Calculated properties

| Compound | System | Method | Remark | Change in transition-state energy from the clean surface, with both energies relative to the gas [eV] |
|---|---|---|---|---|
| elementary step HI_ad → H_ad + I_ad on the Mo(110) surface in the presence of 1.8 coadsorbed CH2CHCHCH2 per nm² | surface cell area 1.12 nm² | rev-vdW-DF2 | this method missed its lab check on clean surfaces' barriers; the layer has a lower arrangement that the search missed; the clean surface was searched harder than the layer; the saddle is mainly another motion than the bond's breaking; the clean surface's value is doubtful | 0.19 |
| the reaction CH3CH2I* → C2H5* + I* on Rh(111) precovered with 1.9 acac per nm² | 1.57 nm² cell, acac: acetylacetonate | rev-vdW-DF2 | this method missed its lab check on clean surfaces' barriers; the clean surface's cell may differ in width | 0.20 |
| reaction Ru(Me-amd)2(CO)2* → Ru(CH3NC(CH3)NCH2)(Me-amd)(CO)2* + H* on Al-terminated RuAl(100) precovered with 13.6 H per nm² | 1.61 nm² cell, Me-amd: N,N'-dimethylacetamidinate | optB88-vdW//rev-vdW-DF2 | the same calculation in rev-vdW-DF2 missed its lab check on clean surfaces' barriers; it binds differently on the clean surface | -2.02 |
| Ir(CH2CHCH2)3* → Ir(CH2CHCH2)2(CH2CCH2)* + H* on Ir(111) already carrying 3.7 × 10¹⁴ NH/cm² | surface cell area 1.61 nm² | rev-vdW-DF2 | this method missed its lab check on clean surfaces' barriers; counts from the reactant's rearranged layer; the top may be too high, as its layer is in a higher form than the reactant's; the search may have missed a lower arrangement of the layer; the barrier may be too low, as DFT didn't follow the whole path; it binds differently on the clean surface | 0.58 |
| the reaction Ta((CH3)3CN)(N(CH3)2)* → Ta(N(CH3)2)* + (CH3)3CN* on Al-terminated Al3Ta(110) precovered with 17.2 Al per nm² | 1.4 nm² cell | rev-vdW-DF2 | this method missed its lab check on clean surfaces' barriers; the barrier may be too high, as the path starts above the reactants' lowest state; the saddle has no imaginary mode on a rigid slab; the surface itself rearranges; a lower path, on which other bonds change too, may exist | -0.30 |
| reaction Ru(CH3)Cp(CO)2* → Ru(cyclo[CCHCHCHCH])(CH3)(CO)2* + H* on Ru(0001) precovered with 1.9 (Cp) per nm² | surface cell area 1.59 nm² | RPBE//rev-vdW-DF2 | the clean surface's value is doubtful | 0.71 |
| hydrogen transfer to the surface (SiH3N(CH3)2* → SiH2N(CH3)2* + H*) on tetragonal WSi2(112) with Si termination and an initial Si adatom density of 14.5 nm⁻² | surface cell area 1.24 nm² | r2SCAN+rVV10//rev-vdW-DF2 | the same calculation in rev-vdW-DF2 missed its lab check on clean surfaces' barriers; the search may have missed a lower arrangement of the layer; it binds differently on the clean surface | 0.57 |
| Cu(hfac)(cod)* → Cu(cyclo[CH2CH2CHCHCH2CHCHCH])(hfac)* + H* step on the aluminum-terminated θ-CuAl2(001) surface precovered with 3.8 C2H5 per nm² | 1.83 nm² cell, cod: 1,5-cyclooctadiene, hfac: hexafluoroacetylacetonate | RPBE//rev-vdW-DF2 | the surface itself rearranges; the layer rearranges into a higher form than its reference, and a lower one may exist; it binds differently on the clean surface | 2.43 |
| the reaction Co(CO)3(NO)* → Co(CO)2(NO)* + CO* on Al/Co-terminated CoAl(110) precovered with 3.3 C2H5 per nm² | 0.91 nm² cell | RPBE//rev-vdW-DF2 | the saddle has no imaginary mode on a rigid slab; the clean surface's value is doubtful; further bonds break past the saddle | 0.34 |
| Si2H6* → 2 SiH3* on Si-terminated NbSi2(10-12) with 3.9 N(CH3)2/nm² preadsorbed | surface cell area 1.53 nm² | rev-vdW-DF2 | this method missed its lab check on clean surfaces' barriers; the layer rearranges into a higher form than its reference, and a lower one may exist; an earlier saddle may be higher; the clean surface's value is doubtful | 0.57 |
| SiH2Cl2* → SiH2Cl* + Cl* on Si-terminated TaSi2(10-12) with 9.2 Cl nm⁻² preadsorbed | surface cell area 1.53 nm² | RPBE//rev-vdW-DF2 | the layer has a lower arrangement that the search missed; the surface itself rearranges; counts from the reactant's rearranged layer; the top may be too high, as its layer is in a higher form than the reactant's; may include a further rebuilding of the surface; the layer is metastable; only an estimate, as no saddle converged; it binds differently on the clean surface | 3.93 |
| the reaction Ni(CH2CHCH2)(Cp)* → Ni(CH2CCH2)(Cp)* + H* on Ni-terminated δ-Ni2Si(100) (axes b < a < c) precovered with 2.9 N(CH3)2 per nm² | 1.05 nm² cell | optB88-vdW//rev-vdW-DF2 | the same calculation in rev-vdW-DF2 missed its lab check on clean surfaces' barriers; the layer rearranges into a higher form than its reference, and a lower one may exist; it binds differently on the clean surface | 1.45 |